{"formula": "α-cristobalite SiO2(101) with 4.9 single silanols per nm²", "case": "gain peak (mostly the O-H stretch of hydrogen-bonded OH bonded to Si) in the infrared difference spectrum (after less before, reacting groups only, field normal to the surface, 20 cm-1 line width) of the step Hf-O-H* + SiH3(NiPr2) → Hf-O-SiH3* + HNiPr2 (earlier: HfCl4 binds at O-H and loses Cl as HCl, then H2O replaces the grafted group's Cl with OH, releasing HCl (three times)), 1.6 nm² cell", "xc": "r²SCAN+rVV10", "remark": "such values missed their lab check in r2SCAN+rVV10; the product may have lower forms", "harmonic vibrational wavenumber ν̃ [cm⁻¹]": 3403}
{"formula": "the gas-phase dissociative ionization e⁻ + GeBr2I → GeBr2 + I⁺ + 2 e⁻", "xc": "r²SCAN-D4//ωB97X-D3(BJ)", "remark": "not checked against measurements", "thermochemical threshold at 0 K [eV]": 11.46}
{"formula": "niobium disilicide (NbSi2)", "sg": "P6222", "case": "random substitution of niobium by silicon, c = 5.8/100 per lattice site, or 17% relative to Nb sites only", "xc": "PBEsol", "remark": "many defects may have changed form on relaxing", "electronic density of states at the Fermi energy, N(E_F) [states/(eV atom)]": 0.32}
{"formula": "amorphous In-Ga-Zn-O (In:Ga:Zn = 2:2:1)", "case": "Ga atom (bonded to 4 O; 3.94 Å from the defect) at interstitial H (charge -1; as H on metal; nearest metals Ga at 1.8 Å, In at 2.0 Å, In at 2.7 Å, In at 3.0 Å and Ga at 3.0 Å)", "xc": "r2SCAN", "remark": "not checked against measurements; a learned potential made the glass; usually not the lowest form at this charge; without the cell's charged background, about 0.2 eV higher per unit of positive charge; with the core hole its sign may differ", "ΔE_B(Ga 1s, initial state) with respect to the pristine-film Ga average [eV]": -0.36, "Ga 1s binding energy shift in the initial-state approximation, relative to the same atom without the defect [eV]": -0.20}